Relaxed structures from a DFT study of As substituting for Si at the Σ3 (112)[1-10] symmetric tilt grain boundary in diamond-cubic Si

They can include metastable forms and reference structures, such as a clean host or a free molecule. Learned potentials proposed many of the starting structures, and made any amorphous part.

A periodic cell (AsSi223, net moment 0.2 μB), relaxed in r2SCAN:
224
Lattice="11.549 9.4297 0 -3.8497 9.4297 0 0 0 31.8957" pbc="T T T"
Si -2.777 10.254 0.087
Si 0.861 10.252 0.085
Si 4.922 10.254 0.086
Si 8.561 10.252 0.084
Si 2.889 11.47 0.446
Si 10.59 11.471 0.446
Si -0.958 11.707 0.497
Si 6.742 11.706 0.496
Si 0.897 6.327 1.681
Si 4.882 6.325 1.677
Si -2.185 8.619 1.722
Si 0.269 8.623 1.731
Si 5.516 8.62 1.72
Si 7.969 8.622 1.729
Si 4.748 15.756 1.68
Si 8.731 15.754 1.679
Si -0.962 3.001 2.673
Si 2.891 3.186 2.694
Si 2.892 5.584 2.735
Si 2.888 12.432 2.672
Si 6.741 12.614 2.692
Si 6.741 15.011 2.736
Si -0.961 5.379 2.775
Si 2.89 14.81 2.774
Si 0.995 2.333 3.812
Si 0.935 11.767 3.824
Si 4.841 11.767 3.81
Si 8.637 11.768 3.823
Si -2.811 9.411 3.866
Si 0.881 9.414 3.888
Si 4.892 9.413 3.862
Si 8.578 9.412 3.887
Si 2.898 8.638 4.901
Si 6.743 18.064 4.903
Si -0.969 6.226 4.991
Si 6.738 6.229 4.988
Si 2.891 6.283 4.977
Si 6.739 15.71 4.978
Si -0.975 8.599 5.078
Si 6.723 8.597 5.079
Si 0.953 3.127 6.022
Si 8.657 12.547 6.038
Si 0.974 12.554 6.041
Si 4.819 12.55 6.02
Si 0.972 5.474 6.082
Si 4.807 5.474 6.094
Si 4.821 14.9 6.087
Si 8.653 14.898 6.098
Si -0.969 11.72 7.071
Si 2.904 11.764 7.122
Si 6.729 11.752 7.132
Si 10.591 11.763 7.122
Si 2.91 9.403 7.168
Si 10.603 9.404 7.167
Si -0.984 9.374 7.291
Si 6.717 9.396 7.28
Si 4.824 6.249 8.319
Si 0.952 6.253 8.301
Si 0.993 8.6 8.291
Si 8.683 8.605 8.29
Si 4.82 15.687 8.306
Si 8.649 15.668 8.327
Si -2.917 8.584 8.389
Si 4.79 8.597 8.393
Si -0.964 3.128 9.323
As 2.863 3.119 9.337
Si 2.908 12.561 9.322
Si 6.717 12.55 9.335
Si -0.96 5.491 9.444
Si 2.883 5.565 9.445
Si 2.903 14.924 9.444
Si 6.724 14.911 9.452
Si 0.898 2.236 10.44
Si 1.011 11.716 10.394
Si 4.807 11.692 10.41
Si 8.658 11.732 10.363
Si 0.963 9.378 10.499
Si 8.673 9.391 10.498
Si -2.9 9.34 10.654
Si 4.798 9.362 10.656
Si -0.938 6.288 11.688
Si 2.85 6.295 11.707
Si 6.768 6.294 11.686
Si 6.7 15.719 11.689
Si -0.894 8.65 11.761
Si 2.812 8.662 11.776
Si 6.81 8.657 11.753
Si 10.506 8.654 11.778
Si 0.949 12.631 12.503
Si 8.654 12.621 12.488
Si 0.963 3.006 12.609
Si 4.807 12.43 12.593
Si 0.954 5.362 12.734
Si 4.813 5.518 12.714
Si 4.809 14.789 12.731
Si 8.654 14.938 12.711
Si 2.96 2.423 13.724
Si 2.807 11.856 13.713
Si 6.809 11.856 13.715
Si 10.5 11.857 13.713
Si -0.277 9.563 13.919
Si 2.185 9.57 13.924
Si 7.424 9.568 13.915
Si 9.888 9.568 13.924
Si 0.958 5.279 15.072
Si 4.808 5.432 15.064
Si 4.808 14.708 15.068
Si 8.657 14.86 15.06
Si -1.013 4.03 15.469
Si 2.929 4.031 15.474
Si 2.837 13.461 15.467
Si 6.779 13.458 15.47
Si -0.865 8.61 16.033
Si 2.775 8.61 16.031
Si 6.838 8.612 16.029
Si 10.474 8.608 16.032
Si 0.955 7.157 16.442
Si 8.654 7.155 16.442
Si -2.893 7.39 16.391
Si 4.809 7.395 16.391
Si -1.033 3.108 17.622
Si 2.951 3.11 17.629
Si 2.815 12.539 17.62
Si 6.801 12.539 17.626
Si -0.271 10.242 17.677
Si 2.183 10.244 17.667
Si 7.429 10.242 17.676
Si 9.883 10.243 17.667
Si 0.957 6.249 18.639
Si 4.812 6.436 18.618
Si 4.807 15.679 18.639
Si 8.661 15.865 18.618
Si 0.957 3.85 18.683
Si 4.811 4.056 18.723
Si 4.807 13.28 18.682
Si 8.661 13.484 18.722
Si -0.939 7.096 19.772
Si 2.858 7.095 19.759
Si 6.761 7.096 19.772
Si 10.507 9.45 19.811
Si -0.881 9.452 19.834
Si 2.808 9.45 19.81
Si 6.818 9.452 19.833
Si 6.708 16.524 19.759
Si 0.952 0.795 20.853
Si 0.957 3.152 20.927
Si 4.802 10.224 20.853
Si 0.966 12.637 20.939
Si 4.807 12.581 20.925
Si 8.665 12.637 20.938
Si 0.976 10.267 21.029
Si 8.675 10.267 21.029
Si 2.877 3.959 22.037
Si -0.959 6.317 21.99
Si 2.882 6.311 21.97
Si 6.74 6.317 21.99
Si 6.727 13.388 22.036
Si 6.732 15.741 21.97
Si -0.954 3.962 22.051
Si 2.896 13.392 22.051
Si 0.971 7.107 23.085
Si 4.801 7.091 23.077
Si 8.671 7.107 23.085
Si -2.909 9.452 23.119
Si 4.791 9.452 23.119
Si 8.651 16.521 23.077
Si 0.982 9.467 23.231
Si 8.681 9.467 23.232
Si -0.986 10.253 24.243
Si 6.713 10.253 24.243
Si -0.957 3.186 24.28
Si 2.88 3.174 24.259
Si 2.909 10.266 24.342
Si 10.608 10.266 24.342
Si 2.893 12.615 24.281
Si 6.73 12.603 24.259
Si 0.977 6.31 25.289
Si 4.796 6.305 25.285
Si 4.826 15.74 25.289
Si 8.646 15.735 25.285
Si 0.972 3.945 25.403
Si 4.801 3.938 25.394
Si 4.821 13.375 25.403
Si 8.651 13.367 25.393
Si -0.966 7.122 26.312
Si 6.734 7.122 26.312
Si 2.889 7.162 26.361
Si 6.738 16.592 26.361
Si -0.979 9.464 26.452
Si 6.72 9.464 26.452
Si 2.897 9.495 26.607
Si 10.596 9.495 26.607
Si 0.995 3.138 27.644
Si 0.93 12.567 27.638
Si 4.845 12.567 27.644
Si 8.63 12.566 27.637
Si -2.817 10.203 27.73
Si 0.886 10.202 27.704
Si 4.883 10.203 27.729
Si 8.585 10.202 27.704
Si -0.962 6.239 28.441
Si 6.737 6.239 28.441
Si 2.889 6.429 28.546
Si 6.739 15.859 28.546
Si -0.963 3.919 28.662
Si 2.888 4.069 28.683
Si 2.887 13.349 28.662
Si 6.739 13.499 28.683
Si -2.808 7.003 29.669
Si 0.887 7.003 29.666
Si 4.891 7.003 29.668
Si 4.736 16.432 29.666
Si -2.191 9.291 29.876
Si 0.273 9.292 29.867
Si 5.508 9.291 29.875
Si 7.974 9.292 29.867
Si -0.961 4.001 31.013
Si 2.889 4.154 31.021
Si 2.889 13.43 31.012
Si 6.739 13.583 31.021
Si 0.918 5.403 31.423
Si 4.86 5.402 31.422
Si 4.768 14.832 31.422
Si 8.71 14.831 31.423

A periodic cell (AsSi223, net moment 0.3 μB), relaxed in r2SCAN:
224
Lattice="11.549 9.4297 0 -3.8497 9.4297 0 0 0 31.8957" pbc="T T T"
Si -2.778 10.256 0.086
Si 0.861 10.256 0.083
Si 4.922 10.256 0.086
Si 8.56 10.254 0.085
Si 2.889 11.473 0.445
Si 10.589 11.474 0.446
Si -0.959 11.709 0.494
Si 6.742 11.708 0.497
Si 0.899 6.333 1.678
Si 4.882 6.328 1.676
Si -2.185 8.622 1.72
Si 0.268 8.627 1.729
Si 5.515 8.622 1.72
Si 7.969 8.624 1.73
Si 4.748 15.758 1.68
Si 8.73 15.755 1.678
Si -0.967 3.006 2.673
Si 2.889 3.191 2.689
Si 2.892 5.59 2.733
Si 2.89 12.434 2.673
Si 6.741 12.616 2.693
Si 6.74 15.013 2.737
Si -0.959 5.385 2.773
Si 2.888 14.813 2.775
Si 0.995 2.332 3.8
Si 0.933 11.767 3.812
Si 4.842 11.767 3.813
Si 8.636 11.769 3.824
Si -2.816 9.411 3.863
Si 0.882 9.416 3.885
Si 4.893 9.416 3.863
Si 8.578 9.415 3.887
Si 2.899 8.643 4.902
Si 6.741 18.065 4.907
Si -0.968 6.224 4.992
Si 6.738 6.229 4.989
Si 2.891 6.289 4.975
Si 6.737 15.71 4.98
Si -0.976 8.597 5.065
Si 6.723 8.6 5.082
Si 0.907 3.149 5.994
Si 8.657 12.549 6.038
Si 1.019 12.586 6.009
Si 4.816 12.553 6.02
Si 0.978 5.489 6.091
Si 4.801 5.496 6.105
Si 4.82 14.902 6.091
Si 8.652 14.902 6.102
As -0.969 11.75 7.128
Si 2.908 11.764 7.139
Si 6.728 11.751 7.136
Si 10.584 11.76 7.14
Si 2.911 9.406 7.17
Si 10.597 9.403 7.172
Si -0.992 9.312 7.292
Si 6.715 9.394 7.284
Si 0.958 6.258 8.312
Si 4.809 6.251 8.335
Si 0.998 8.606 8.303
Si 8.678 8.602 8.296
Si 4.816 15.684 8.312
Si 8.651 15.67 8.331
Si -2.931 8.587 8.406
Si 4.791 8.597 8.396
Si -0.958 3.126 9.341
Si 6.718 12.549 9.339
Si 2.907 12.556 9.34
Si 2.87 3.131 9.399
Si -0.959 5.493 9.446
Si 2.876 5.495 9.444
Si 2.898 14.921 9.446
Si 6.722 14.91 9.455
Si 0.941 2.254 10.409
Si 0.979 11.723 10.361
Si 4.811 11.692 10.411
Si 8.657 11.732 10.363
Si 0.975 9.386 10.511
Si 8.673 9.391 10.504
Si -2.905 9.356 10.666
Si 4.799 9.363 10.661
Si -0.936 6.288 11.69
Si 2.851 6.285 11.693
Si 6.767 6.291 11.689
Si 6.7 15.717 11.694
Si -0.892 8.65 11.758
Si 2.817 8.651 11.78
Si 6.809 8.653 11.756
Si 10.507 8.65 11.783
Si 0.954 12.62 12.488
Si 8.656 12.617 12.491
Si 0.961 2.999 12.594
Si 4.809 12.426 12.596
Si 0.958 5.357 12.73
Si 4.81 5.507 12.708
Si 4.808 14.786 12.731
Si 8.656 14.935 12.711
Si 2.961 2.423 13.715
Si 2.805 11.853 13.712
Si 6.81 11.854 13.718
Si 10.505 11.854 13.713
Si -0.276 9.564 13.917
Si 2.188 9.565 13.924
Si 7.423 9.565 13.916
Si 9.886 9.566 13.926
Si 0.959 5.275 15.068
Si 4.808 5.428 15.058
Si 4.808 14.705 15.068
Si 8.658 14.858 15.06
Si -1.011 4.027 15.467
Si 2.93 4.026 15.469
Si 2.836 13.457 15.466
Si 6.779 13.457 15.471
Si -0.863 8.608 16.03
Si 2.776 8.606 16.031
Si 6.837 8.609 16.029
Si 10.474 8.605 16.032
Si 0.956 7.153 16.44
Si 8.654 7.152 16.441
Si -2.892 7.389 16.389
Si 4.808 7.39 16.388
Si -1.033 3.106 17.62
Si 2.952 3.107 17.625
Si 2.816 12.537 17.62
Si 6.801 12.537 17.626
Si -0.27 10.24 17.675
Si 2.184 10.242 17.666
Si 7.428 10.24 17.675
Si 9.883 10.241 17.666
Si 0.957 6.247 18.638
Si 4.812 6.434 18.616
Si 4.806 15.677 18.638
Si 8.662 15.863 18.617
Si 0.957 3.848 18.681
Si 4.811 4.053 18.721
Si 4.807 13.278 18.681
Si 8.661 13.482 18.721
Si -0.938 7.094 19.771
Si 2.858 7.093 19.757
Si 6.761 7.094 19.771
Si 2.807 9.448 19.809
Si 6.818 9.45 19.833
Si 10.507 9.448 19.81
Si -0.881 9.45 19.832
Si 6.708 16.522 19.758
Si 0.952 0.793 20.852
Si 0.958 3.15 20.925
Si 4.802 10.223 20.852
Si 0.965 12.636 20.937
Si 4.807 12.58 20.925
Si 8.665 12.636 20.937
Si 0.976 10.266 21.028
Si 8.675 10.265 21.028
Si -0.954 3.961 22.049
Si 2.877 3.958 22.035
Si -0.959 6.316 21.988
Si 2.882 6.31 21.969
Si 6.74 6.316 21.988
Si 2.896 13.391 22.049
Si 6.727 13.387 22.035
Si 6.732 15.74 21.969
Si 0.972 7.107 23.083
Si 4.801 7.09 23.076
Si 8.671 7.107 23.083
Si -2.909 9.451 23.119
Si 4.791 9.451 23.118
Si 8.651 16.52 23.076
Si 0.982 9.467 23.23
Si 8.681 9.467 23.23
Si -0.986 10.253 24.242
Si 6.713 10.253 24.242
Si -0.957 3.186 24.279
Si 2.88 3.173 24.258
Si 2.909 10.265 24.341
Si 10.608 10.265 24.341
Si 2.893 12.615 24.279
Si 6.73 12.603 24.258
Si 0.977 6.311 25.288
Si 4.796 6.306 25.284
Si 4.827 15.74 25.288
Si 8.646 15.735 25.284
Si 0.972 3.945 25.402
Si 4.801 3.938 25.392
Si 4.821 13.375 25.402
Si 8.651 13.368 25.392
Si -0.966 7.122 26.311
Si 6.734 7.122 26.311
Si 2.889 7.163 26.36
Si 6.738 16.593 26.36
Si -0.979 9.465 26.451
Si 6.72 9.465 26.451
Si 2.897 9.495 26.606
Si 10.596 9.495 26.606
Si 0.995 3.139 27.643
Si 0.93 12.568 27.637
Si 4.845 12.568 27.643
Si 8.63 12.568 27.637
Si -2.817 10.204 27.728
Si 0.886 10.203 27.703
Si 4.883 10.204 27.729
Si 8.586 10.203 27.703
Si -0.962 6.24 28.44
Si 6.738 6.24 28.44
Si 2.89 6.431 28.545
Si 6.739 15.86 28.546
Si -0.963 3.921 28.661
Si 2.889 4.071 28.682
Si 2.887 13.35 28.661
Si 6.739 13.5 28.683
Si -2.808 7.005 29.668
Si 0.887 7.005 29.665
Si 4.892 7.005 29.667
Si 4.736 16.434 29.666
Si -2.192 9.293 29.875
Si 0.273 9.294 29.866
Si 5.508 9.293 29.875
Si 7.974 9.294 29.867
Si -0.96 4.003 31.012
Si 2.889 4.157 31.019
Si 2.889 13.432 31.011
Si 6.739 13.585 31.021
Si 0.918 5.406 31.421
Si 4.861 5.404 31.421
Si 4.768 14.834 31.422
Si 8.71 14.833 31.422

A periodic cell (AsSi223, net moment 0.3 μB), relaxed in r2SCAN:
224
Lattice="11.549 9.4297 0 -3.8497 9.4297 0 0 0 31.8957" pbc="T T T"
Si -2.776 10.255 0.085
Si 0.861 10.252 0.084
Si 4.923 10.255 0.087
Si 8.561 10.254 0.082
Si 2.89 11.471 0.444
Si 10.59 11.472 0.442
Si -0.957 11.707 0.496
Si 6.742 11.709 0.495
Si 0.898 6.326 1.68
Si 4.882 6.326 1.678
Si -2.185 8.621 1.72
Si 0.27 8.623 1.73
Si 5.516 8.621 1.723
Si 7.969 8.622 1.726
Si 4.747 15.757 1.68
Si 8.733 15.755 1.677
Si -0.961 3.002 2.667
Si 2.892 3.185 2.692
Si 2.891 5.582 2.736
Si 2.886 12.429 2.671
Si 6.742 12.618 2.69
Si 6.742 15.014 2.732
Si -0.961 5.38 2.775
Si 2.89 14.809 2.773
Si 0.99 2.34 3.81
Si 0.938 11.769 3.824
Si 4.842 11.772 3.811
Si 8.638 11.774 3.82
Si -2.804 9.416 3.867
Si 0.882 9.415 3.886
Si 4.886 9.418 3.867
Si 8.58 9.418 3.882
Si 2.896 8.636 4.906
Si 6.744 18.065 4.89
Si -0.961 6.229 4.988
Si 6.73 6.224 4.988
Si 2.889 6.282 4.978
Si 6.743 15.714 4.975
Si -0.973 8.595 5.08
Si 6.729 8.588 5.066
Si 0.972 3.122 6.021
Si 0.957 12.545 6.041
Si 4.814 12.551 6.025
Si 8.66 12.554 6.035
Si 0.973 5.474 6.088
Si 4.801 5.469 6.101
Si 4.823 14.906 6.074
Si 8.656 14.907 6.097
Si -0.954 2.363 7.129
Si 10.672 9.445 7.135
Si -0.971 11.754 7.136
Si 2.897 11.771 7.128
Si 6.736 11.772 7.136
Si 2.908 9.412 7.168
Si -0.982 9.397 7.279
Si 6.658 9.42 7.251
Si 4.795 6.241 8.33
Si 0.967 6.256 8.308
Si 0.986 8.604 8.294
As 8.685 8.606 8.291
Si 4.808 15.611 8.318
Si 8.659 15.673 8.329
Si -2.898 8.59 8.402
Si 4.779 8.587 8.406
Si -0.944 3.132 9.338
Si 2.87 3.12 9.338
Si 2.897 12.551 9.335
Si 6.71 12.557 9.338
Si -0.95 5.495 9.445
Si 2.87 5.483 9.455
Si 2.875 14.916 9.455
Si 6.738 14.918 9.462
Si 8.661 11.752 10.35
Si 0.961 2.269 10.41
Si 0.959 11.733 10.363
Si 4.804 11.7 10.411
Si 0.972 9.392 10.502
Si 8.667 9.421 10.561
Si -2.895 9.368 10.659
Si 4.79 9.369 10.662
Si -0.935 6.291 11.689
Si 2.85 6.291 11.693
Si 6.76 6.285 11.695
Si 6.702 15.716 11.7
Si 6.789 8.647 11.759
Si 10.526 8.647 11.78
Si -0.89 8.653 11.758
Si 2.808 8.654 11.782
Si 0.957 12.617 12.491
Si 8.657 12.611 12.491
Si 0.959 3 12.596
Si 4.804 12.426 12.597
Si 0.957 5.358 12.732
Si 4.803 5.505 12.714
Si 4.806 14.786 12.734
Si 8.661 14.933 12.71
Si 2.959 2.426 13.717
Si 2.802 11.856 13.718
Si 6.807 11.854 13.714
Si 10.506 11.855 13.715
Si -0.278 9.567 13.918
Si 2.186 9.569 13.927
Si 7.423 9.566 13.913
Si 9.885 9.568 13.92
Si 0.958 5.277 15.07
Si 4.806 5.428 15.063
Si 4.807 14.705 15.071
Si 8.658 14.856 15.06
Si -1.012 4.027 15.469
Si 2.927 4.027 15.473
Si 2.836 13.458 15.471
Si 6.779 13.455 15.47
Si -0.864 8.609 16.031
Si 2.774 8.607 16.033
Si 6.835 8.607 16.029
Si 10.474 8.604 16.029
Si 0.954 7.154 16.442
Si 8.654 7.153 16.441
Si -2.891 7.389 16.388
Si 4.806 7.39 16.39
Si -1.034 3.106 17.622
Si 2.951 3.107 17.628
Si 2.816 12.536 17.623
Si 6.801 12.536 17.626
Si -0.272 10.24 17.677
Si 2.183 10.241 17.667
Si 7.428 10.24 17.674
Si 9.883 10.241 17.664
Si 0.956 6.247 18.639
Si 4.811 6.433 18.618
Si 4.806 15.677 18.639
Si 8.661 15.863 18.617
Si 0.957 3.848 18.683
Si 4.811 4.053 18.723
Si 4.807 13.278 18.682
Si 8.661 13.482 18.722
Si -0.939 7.094 19.772
Si 2.858 7.093 19.759
Si 6.761 7.094 19.772
Si -0.882 9.45 19.834
Si 2.807 9.448 19.811
Si 6.818 9.45 19.832
Si 10.507 9.447 19.809
Si 6.708 16.522 19.758
Si 0.952 0.793 20.852
Si 0.957 3.15 20.926
Si 4.802 10.223 20.852
Si 0.965 12.635 20.939
Si 4.807 12.58 20.926
Si 8.664 12.635 20.938
Si 0.975 10.265 21.029
Si 8.675 10.265 21.027
Si 2.877 3.958 22.037
Si -0.96 6.316 21.989
Si 2.882 6.31 21.97
Si 6.74 6.316 21.989
Si 6.726 13.387 22.036
Si 6.732 15.739 21.97
Si -0.955 3.961 22.05
Si 2.895 13.391 22.05
Si 0.971 7.106 23.084
Si 4.801 7.09 23.076
Si 8.671 7.106 23.084
Si -2.909 9.451 23.119
Si 4.791 9.451 23.119
Si 8.651 16.52 23.077
Si 0.981 9.466 23.231
Si 8.681 9.466 23.23
Si -0.987 10.252 24.242
Si 6.713 10.252 24.242
Si -0.957 3.185 24.28
Si 2.88 3.173 24.259
Si 2.909 10.265 24.342
Si 10.608 10.265 24.341
Si 2.892 12.614 24.28
Si 6.73 12.602 24.259
Si 0.977 6.31 25.288
Si 4.796 6.305 25.285
Si 4.826 15.739 25.288
Si 8.645 15.735 25.285
Si 0.971 3.944 25.403
Si 4.801 3.937 25.393
Si 4.821 13.374 25.403
Si 8.651 13.367 25.393
Si -0.966 7.122 26.311
Si 6.734 7.122 26.311
Si 2.889 7.162 26.36
Si 6.738 16.592 26.36
Si -0.979 9.464 26.451
Si 6.72 9.464 26.451
Si 2.897 9.494 26.606
Si 10.596 9.495 26.605
Si 0.995 3.137 27.644
Si 0.93 12.566 27.637
Si 4.844 12.567 27.644
Si 8.63 12.567 27.637
Si -2.817 10.203 27.728
Si 0.886 10.202 27.703
Si 4.883 10.203 27.729
Si 8.586 10.202 27.702
Si -0.962 6.24 28.44
Si 6.737 6.239 28.44
Si 2.889 6.429 28.545
Si 6.739 15.86 28.545
Si -0.963 3.92 28.66
Si 2.889 4.069 28.683
Si 2.887 13.35 28.661
Si 6.739 13.5 28.682
Si -2.808 7.004 29.667
Si 0.887 7.003 29.666
Si 4.891 7.003 29.667
Si 4.736 16.433 29.665
Si -2.191 9.292 29.875
Si 0.274 9.292 29.866
Si 5.509 9.291 29.876
Si 7.973 9.293 29.865
Si -0.96 4.002 31.011
Si 2.89 4.155 31.02
Si 2.89 13.431 31.011
Si 6.739 13.586 31.019
Si 0.919 5.404 31.422
Si 4.861 5.402 31.422
Si 4.768 14.834 31.422
Si 8.71 14.832 31.421

A periodic cell (AsSi223, net moment 0.3 μB), relaxed in r2SCAN:
224
Lattice="11.549 9.4297 0 -3.8497 9.4297 0 0 0 31.8957" pbc="T T T"
Si -2.778 10.255 0.087
Si 0.858 10.253 0.083
Si 4.921 10.256 0.084
Si 8.559 10.254 0.084
Si 2.888 11.47 0.441
Si 10.588 11.472 0.445
Si -0.959 11.709 0.498
Si 6.74 11.709 0.497
Si 0.896 6.326 1.68
Si 4.88 6.328 1.675
Si -2.187 8.619 1.72
Si 0.266 8.621 1.725
Si 5.516 8.621 1.715
Si 7.967 8.623 1.729
Si 4.748 15.758 1.678
Si 8.73 15.754 1.678
Si -0.963 3 2.671
Si 2.884 3.189 2.696
Si 2.891 5.587 2.736
Si 2.885 12.435 2.664
Si 6.742 12.616 2.696
Si 6.739 15.012 2.737
Si -0.962 5.38 2.776
Si 2.888 14.816 2.772
Si 0.988 2.334 3.812
Si 0.94 11.761 3.809
Si 4.833 11.761 3.8
Si 8.637 11.766 3.824
Si -2.811 9.41 3.863
Si 0.876 9.41 3.882
Si 4.891 9.411 3.858
Si 8.581 9.412 3.885
Si 2.896 8.638 4.888
Si 6.745 18.066 4.906
Si -0.968 6.226 4.992
Si 6.734 6.233 4.986
Si 2.887 6.279 4.984
Si 6.743 15.709 4.979
Si -0.978 8.593 5.08
Si 6.724 8.6 5.079
Si 0.966 3.123 6.02
Si 8.658 12.547 6.037
Si 0.898 12.575 6.009
Si 4.875 12.583 5.994
Si 0.97 5.472 6.09
Si 4.809 5.489 6.105
Si 4.817 14.923 6.093
Si 8.652 14.899 6.104
Si -0.952 2.336 7.13
Si -0.983 11.746 7.146
Si 6.74 11.748 7.145
As 2.898 11.765 7.123
Si 2.902 9.325 7.176
Si 10.606 9.407 7.171
Si -0.992 9.388 7.283
Si 6.72 9.39 7.283
Si 4.798 6.249 8.333
Si 0.963 6.251 8.31
Si 0.967 8.601 8.304
Si 8.688 8.608 8.296
Si 4.821 15.691 8.314
Si 8.654 15.673 8.332
Si -2.916 8.591 8.395
Si 4.8 8.596 8.403
Si -0.95 3.122 9.336
Si 2.861 3.123 9.342
Si 6.727 12.552 9.342
Si -0.957 5.486 9.447
Si 2.899 12.566 9.398
Si 2.897 14.931 9.437
Si 2.872 5.488 9.455
Si 6.727 14.915 9.456
Si 0.955 2.264 10.412
Si 0.945 11.723 10.361
Si 4.826 11.685 10.409
Si 8.664 11.732 10.363
Si 0.972 9.386 10.51
Si 8.676 9.392 10.505
Si -2.9 9.362 10.658
Si 4.803 9.357 10.666
Si -0.934 6.287 11.688
Si 2.851 6.29 11.696
Si 6.767 6.285 11.688
Si 6.704 15.722 11.695
Si -0.894 8.651 11.759
Si 2.815 8.652 11.783
Si 6.815 8.651 11.757
Si 10.515 8.654 11.782
Si 0.963 12.62 12.488
Si 8.659 12.617 12.491
Si 0.956 2.998 12.596
Si 4.805 12.43 12.595
Si 0.957 5.357 12.733
Si 4.81 5.508 12.709
Si 4.81 14.788 12.73
Si 8.659 14.936 12.711
Si 2.96 2.425 13.712
Si 2.805 11.855 13.716
Si 6.811 11.853 13.714
Si 10.504 11.856 13.719
Si -0.276 9.566 13.918
Si 2.188 9.567 13.927
Si 7.427 9.566 13.918
Si 9.888 9.568 13.926
Si 0.959 5.277 15.069
Si 4.81 5.429 15.059
Si 4.808 14.707 15.068
Si 8.658 14.859 15.061
Si -1.012 4.03 15.47
Si 2.931 4.027 15.469
Si 2.839 13.458 15.469
Si 6.779 13.456 15.469
Si -0.863 8.61 16.03
Si 2.776 8.607 16.032
Si 6.838 8.611 16.03
Si 10.475 8.608 16.032
Si 0.956 7.155 16.441
Si 8.655 7.154 16.441
Si -2.891 7.39 16.389
Si 4.81 7.391 16.388
Si -1.033 3.107 17.622
Si 2.952 3.108 17.625
Si 2.817 12.537 17.621
Si 6.802 12.538 17.625
Si -0.27 10.241 17.676
Si 2.184 10.242 17.667
Si 7.429 10.241 17.676
Si 9.883 10.242 17.667
Si 0.957 6.248 18.639
Si 4.812 6.434 18.616
Si 4.807 15.678 18.638
Si 8.662 15.864 18.617
Si 0.958 3.849 18.681
Si 4.812 4.054 18.721
Si 4.808 13.279 18.682
Si 8.661 13.484 18.722
Si -0.938 7.095 19.772
Si 2.859 7.094 19.758
Si 6.761 7.095 19.771
Si 2.808 9.449 19.81
Si 10.507 9.449 19.81
Si -0.881 9.451 19.833
Si 6.819 9.451 19.833
Si 6.708 16.524 19.758
Si 0.953 0.794 20.852
Si 0.958 3.151 20.925
Si 4.803 10.224 20.852
Si 0.965 12.637 20.938
Si 4.808 12.581 20.925
Si 8.664 12.637 20.938
Si 0.976 10.266 21.028
Si 8.675 10.266 21.029
Si -0.954 3.962 22.049
Si 2.877 3.959 22.036
Si -0.959 6.317 21.989
Si 2.882 6.311 21.969
Si 6.74 6.317 21.989
Si 2.896 13.392 22.049
Si 6.727 13.389 22.036
Si 6.732 15.741 21.969
Si 0.971 7.108 23.083
Si 4.801 7.091 23.076
Si 8.671 7.108 23.084
Si -2.909 9.452 23.119
Si 4.791 9.452 23.119
Si 8.651 16.521 23.076
Si 0.981 9.468 23.231
Si 8.681 9.468 23.231
Si -0.987 10.254 24.242
Si 6.713 10.254 24.242
Si -0.957 3.186 24.279
Si 2.88 3.174 24.258
Si 2.909 10.266 24.341
Si 10.608 10.266 24.341
Si 2.892 12.616 24.279
Si 6.73 12.604 24.258
Si 0.976 6.311 25.288
Si 4.796 6.306 25.284
Si 4.826 15.741 25.288
Si 8.645 15.736 25.285
Si 0.971 3.946 25.402
Si 4.801 3.938 25.392
Si 4.821 13.375 25.402
Si 8.651 13.368 25.392
Si -0.966 7.123 26.311
Si 6.734 7.123 26.311
Si 2.888 7.163 26.36
Si 6.738 16.593 26.36
Si -0.98 9.465 26.451
Si 6.72 9.465 26.451
Si 2.896 9.495 26.606
Si 10.596 9.495 26.606
Si 0.994 3.139 27.643
Si 0.93 12.568 27.636
Si 4.844 12.569 27.643
Si 8.629 12.568 27.637
Si -2.818 10.204 27.729
Si 0.886 10.203 27.702
Si 4.882 10.205 27.727
Si 8.585 10.203 27.703
Si -0.963 6.241 28.44
Si 6.737 6.241 28.44
Si 2.889 6.43 28.545
Si 6.739 15.86 28.546
Si -0.964 3.921 28.661
Si 2.888 4.07 28.682
Si 2.886 13.351 28.659
Si 6.738 13.5 28.683
Si -2.808 7.005 29.668
Si 0.886 7.004 29.666
Si 4.891 7.004 29.667
Si 4.735 16.434 29.666
Si -2.192 9.293 29.875
Si 0.272 9.293 29.865
Si 5.508 9.292 29.873
Si 7.972 9.294 29.866
Si -0.961 4.002 31.012
Si 2.889 4.155 31.02
Si 2.888 13.432 31.01
Si 6.738 13.585 31.02
Si 0.917 5.404 31.422
Si 4.859 5.402 31.421
Si 4.767 14.834 31.421
Si 8.709 14.832 31.422
